According to DFT (LDA), ScHfC2 (No. 194) has a DOS within ~0.2 eV of EF of 0.474 states/eV per atom. At the DFT-PBEsol level, B4N3P (P3m1) shows a DOS within ~0.2 eV of EF of 0.090 states/eV per atom.